{"compound": "freestanding (101)-oriented tetragonal HfO2 (P42/nmc) thin film with a thickness of 6 cation layers", "system": "hkl in the 3.6 × 3.6 × 5.2 Å cell setting, 1×2 surface supercell, pristine surfaces", "method": "one-shot HSE06 on r2SCAN+rVV10 orbitals and geometries", "remark": "not checked against measurements; it may have no barrier to the lower form; only metastable", "surface energy (mean of both faces) [J/m²]": 1.17, "E_rel (reference: bulk monoclinic P21/c) [meV per cation]": 427.4}
{"compound": "Ge(111), with one H on each top Ge atom", "system": "etch step (*Ge)3GeH + NH3(g) → (*Ge)2GeH(NH2) + *GeH (NH3 breaking the Ge-Ge back bond), 1.25 nm² cell", "method": "rev-vdW-DF2//r2SCAN+rVV10", "remark": "not checked against measurements", "E_ads of the reactant (negative if bound) [eV]": -0.14, "energy change on forming the product from the separated reactants [eV]": 1.20}
{"compound": "non-crystalline InGaZnO4", "system": "O atom (neighbours Ga at 1.81 Å (which has 4 O), Zn at 1.97 Å (4 O), In at 2.08 Å (6 O)), defect-free quenched configuration #6, spectral broadening 1 eV, measured ZnO peak used as the energy calibration standard", "method": "r2SCAN with half a core hole", "remark": "such values missed their lab check; a learned potential made the glass", "leading-edge position of the O K-edge XAS at σ_abs = 0.25 Mb [eV]": 531.91, "O K-edge XAS centroid (528–548 eV) [eV]": 538.85, "O K-edge XANES peak energy (peak 1 of 3) [eV]": 535.4, "O K-edge XAS peak position (peak 2 of 3) [eV]": 538.0, "O K-edge absorption peak energy (3rd of 3 peaks) [eV]": 545.6}
{"compound": "bilayer of a-HfO2 on top of a-InGaZnO4", "system": "Ga atom (bonded to 4 O at 1.82 to 1.88 Å; 2.7 Å from the defect's centre; 5.8 Å into the amorphous InGaZnO4 from the interface) at an O vacancy (charge +2; 6.5 Å into the amorphous InGaZnO4 from the interface) in a stack", "method": "HSE06 ΔSCF", "remark": "atoms' shifts narrowly missed their lab check; one small model of the interface", "Ga 2p core-level shift with respect to the mean binding energy in the interior of a-InGaZnO4 without the defect [eV]": 0.86}
{"compound": "Ti2CdC", "space_group": "P63/mmc", "system": "r2SCAN structure", "method": "r2SCAN + Boltzmann transport with a constant mean free path", "remark": "this method missed its lab check; a component's sign depends on the scattering that is assumed; so anisotropic that a polycrystal's value can lie far from the mean", "low-field ordinary Hall constant at 295 K for a field applied along the a direction (positive if hole-like) [×10⁻¹⁰ m³/C]": 6.10, "low-field ordinary Hall coefficient R_H at 295 K for B ∥ c [×10⁻¹⁰ m³/C]": 0.852, "295 K ordinary Hall coeff. (low field, avg. over directions, − for electrons, + for holes) [×10⁻¹⁰ m³/C]": 4.35}
{"compound": "amorphous In-Ga-Zn oxide (In:Ga:Zn = 1:3:6)", "system": "O atom (neighbours Zn at 1.94 Å (which has 4 O), Zn at 1.97 Å (5 O), Zn at 2.02 Å (4 O), In at 2.13 Å (4 O); 3.2 Å from the defect) at an O vacancy (charge +1; the missing O was bonded to 1 In, 1 Ga and 1 Zn; nearest metals In at 2.1 Å, Ga at 2.2 Å, Zn at 2.4 Å, Zn at 3.2 Å and Ga at 3.2 Å)", "method": "HSE06 on r2SCAN geometries", "remark": "not checked against measurements; a learned potential made the glass; it may ionize in a larger cell; this form is never the stable one in HSE06", "¹⁷O isotropic hyperfine coupling constant [MHz]": -53.1, "principal ¹⁷O HFCC (smallest in magnitude) [MHz]": -45.7, "principal ¹⁷O hyperfine coupling constant of intermediate magnitude [MHz]": -45.9, "largest-magnitude principal component of the oxygen-17 hyperfine interaction [MHz]": -67.8}
{"compound": "C2H4 adsorbed on the CN-precovered (4.3 nm⁻²), Al/Ni-terminated NiAl(110) surface", "system": "A = 0.94 nm²", "method": "rev-vdW-DF2", "remark": "this method missed its lab check on clean surfaces; the search may have missed a lower arrangement of the layer", "E_ads (negative if bound) [eV]": -0.60, "weakening of adsorption relative to the clean surface (positive if weaker) [eV]": -0.11}
{"compound": "ruthenium", "method": "optB88-vdW", "percentage deviation of the relaxed volume from the rev-vdW-DF2 result [%]": 1.6}
{"compound": "electron-impact ion-pair formation from gas-phase SiH2(CF3) giving SiH(CF3)⁺ and H⁻", "method": "ωB97M-V//ωB97X-D3(BJ)", "remark": "not checked against measurements", "minimum energy thermochemically required for the reaction at 0 K [eV]": 11.47}
{"compound": "an As dangling bond (backed by one As, one Ga and one In) near the interface of Al2O3 on As-terminated In0.5Ga0.5As(001)", "system": "1.3 Å into the In0.5Ga0.5As from interface 1, the upper As-terminated (001) face of In0.5Ga0.5As against Al2O3, total charge +1, reaction: As-H + H in a bond of the channel → bare As + H2", "method": "HSE06 hybrid DFT", "remark": "one path at one site in one model; the bonds that change differ from those named; not checked against measurements", "reverse activation energy [eV]": 0.73}
{"compound": "zinc-blende BP", "space_group": "F-43m", "system": "F on P's site", "method": "r2SCAN meta-GGA", "unpaired-electron count n_unp at a net charge of +1": 1, "unpaired-electron count n_unp at a net charge of 0": 0.0, "unpaired-electron count n_unp at a net charge of -1": 1, "on-site magnetic moment of F in the +1 charge state, integrated over the PAW sphere [μ_B]": 0.03, "on-site magnetic moment of F in the -1 charge state, integrated over the PAW sphere [μ_B]": 0.03}
{"compound": "holes self-trapped as a peroxide in the +2 charge state in amorphous gallium zinc oxide (Ga:Zn atomic ratio 5:1)", "system": "on atoms within a few Å of an O site at the top of the valence band, originally bonded to Zn at 1.89 Å, Ga at 1.90 Å, Zn at 1.95 Å", "method": "DD-PBE0", "remark": "a learned potential made the glass; not checked against measurements, and a related check on crystals missed; one site in one model", "E_c − ε(+2/0) [eV]": 3.07, "ε(+2/0) − E_v [eV]": 1.58}
{"compound": "dissociative ionization of gaseous Rh(NH2)(OAc)2 to Rh(OAc)2⁺ + NH2 + 2e⁻ by electron impact", "method": "r2SCAN-D4//ωB97X-D3(BJ)", "remark": "not checked against measurements; a ground state's spin is unsure", "minimum energy thermochemically required for the reaction at 0 K [eV]": 10.36}
{"compound": "wurtzite ZnO", "space_group": "P63mc", "system": "N on O's site next to N on O's site, charge +1, spin 1/2, about C1 symmetry, nucleus: N with 1 N at 1.18 Å and 2 Zn at 2.10 to 2.11 Å, part of the defect, 1.18 Å from the atom with the most spin", "method": "DD-PBE0 on HSE06 geometries", "remark": "this charge is never the stable one", "¹⁴N isotropic hyperfine coupling constant [MHz]": 4.95, "¹⁴N dipolar HFCC A_dip (A∥ = A_iso + 2A_dip) [MHz]": 21.1, "quadrupolar coupling constant C_Q for nitrogen-14 [MHz]": 4.92, "N↑ − N↓ in the atom's Voronoi cell [electrons]": 0.350}
{"compound": "Mo_1 on Ir(111)", "system": "without surface reaction", "method": "DFT (PBEsol)", "remark": "the same calculation in r2SCAN+rVV10 missed its lab check", "adatom binding energy E_b, free-atom reference (positive = bound) [eV]": 5.84}
{"compound": "isolated neutral Ge–Cd diatomic system", "system": "unrestricted formalism, lowest electronic state obtained", "method": "scalar-relativistic r2SCAN", "net number of unpaired spins at a separation of 2.4 Å": 2}
{"compound": "Ir/HfN/Ir sandwich with fcc (111) metal and a 4-plane B1 HfN(001) interlayer", "system": "stack listed bottom to top, 5:3:5 surface unit cells, maximum strain 2.7%, twist between close-packed rows of successive crystals 14° then 14°, leads aligned", "method": "RPBE", "remark": "the same calculation in r2SCAN missed its lab check; an idealized interface", "adhesion energy between the HfN and the upper Ir [J/m²]": 2.70}
{"compound": "gaseous NiCl2(OMe2)⁻", "system": "doublet, in loosely held pieces, anion of: dichloro(dimethyl ether)nickel", "method": "ωB97X-D3(BJ)", "Ni Hirshfeld charge [e]": -0.05, "Hirshfeld charge per Cl atom [e]": -0.43, "Ni Hirshfeld spin population": 0.95, "per-atom Cl Hirshfeld spin population": 0.03}
{"compound": "isolated neutral Rb–Ba diatomic system", "system": "lowest-lying state found, central collision (b = 0), energy in the centre-of-mass frame", "method": "scalar-relativistic MP2", "remark": "not checked against measurements", "closest-approach distance at 1000 eV [angstrom]": 0.703}
{"compound": "gas-phase reaction Mo(C2Me2)(CO)5 → Mo(CO)5 + butyne", "system": "C2Me2: 2-butyne, butyne: 2-butyne", "method": "a collision-limit estimate on r2SCAN-D4//PBE0-D3(BJ)", "remark": "not checked against measurements", "upper-bound log10 k(p→∞) at 200 °C, with k in s⁻¹": 6.3, "upper-bound log10 k(p→∞) at 300 °C, with k in s⁻¹": 8.4, "upper-bound log10 k(p→∞) at 400 °C, with k in s⁻¹": 9.8}
{"compound": "layered hexagonal GaN alloyed with In (16.7% of the cation sublattice), flat layers imposed", "system": "fully relaxed, single Ga40In8N48 SQS", "method": "r2SCAN+rVV10", "remark": "not checked against measurements", "E − E_wz [meV per formula unit]": 457.7}
{"compound": "aluminum antimonide", "system": "substitutional tin impurity at the aluminum site (SnAl), q = +1, defect density 1×10²⁰ cm⁻³, RTA at 300 K, without phonon-carrier scattering", "method": "PBEsol (partly with r2SCAN force constants) + T-matrix and Boltzmann transport", "remark": "the same calculation in r2SCAN missed its lab check on dopants that give free carriers; the defect's scattering is probably a little low", "cut-off frequency below which phonon modes account for 50% of the lattice heat conduction [THz]": 1.1, "phonon mean free path (MFP) at which cumulative κ reaches 50% of the total [nm]": 370}
{"compound": "a-SiO2 with an OH site density of 4.1 sites/nm²", "system": "reaction O-H* + MoO2Cl2 → O-MoO2Cl* + HCl at a full inhibitor layer of (dimethylamino)trimethylsilane (bound by SiMe3(NMe2) + H* → SiC3H9* + C2H7N; 2.8 per nm²), less one molecule per cell,, A = 1.45 nm², P = 10 Pa", "method": "transition-state theory on r2SCAN+rVV10", "remark": "not checked against measurements; one patch of a glass that a learned potential made; the slab has a lower form; with estimated vibrations", "Arrhenius activation energy for reaction from the adsorbed state (400 °C) [eV]": 0.81, "log10(ν / s⁻¹) of the reaction out of the adsorbed state at 400 °C": 13.2, "log10(k/s⁻¹) from the adsorbed state at 400 °C": 7.2, "log10 k_r (reverse reaction, k_r in s⁻¹) at 400 °C": 9.5, "E_a for desorption of the gaseous product (Arrhenius, 400 °C) [eV]": 0.34, "lg(A/s⁻¹), desorption of the gaseous product, T = 400 °C": 15.0}
{"compound": "orthorhombic Ru2Si (ruthenium silicide)", "space_group": "#62", "system": "vacant ruthenium site (VRu), Wyckoff multiplicity 4, site symmetry .m., lowest-energy configuration found", "method": "r2SCAN + dilute-defect thermodynamics", "remark": "this method missed its lab check on diffusion in compounds", "effective defect formation energy E_f,eff from the local Arrhenius slope of concentration at 300 °C, stoichiometric compound [eV]": 1.48, "E_f^eff (300 °C, 0.2 at.% excess Ru) [eV]": 1.84, "E_f^eff (300 °C, 0.2 at.% excess Si) [eV]": 1.13}